Q: What does r2SCAN+rVV10 with HSE06 band edges give for C2/m MgMoO4(110) on P63mc BeO(10-10)?
A: The VBM of MgMoO4 relative to BeO is -0.627 eV and the CBM of MgMoO4 relative to BeO is -5.11 eV.